Simulation summary

chromium molybdenum boride CrMo$_3$B$_4$ (No. 8) by r2SCAN meta-GGA → mean nearest-neighbour (NN) distance of chromium for a coordination number of 7 2.293 angstrom, mean nearest-neighbour (NN) distance of molybdenum for a coordination number of 7 2.325 angstrom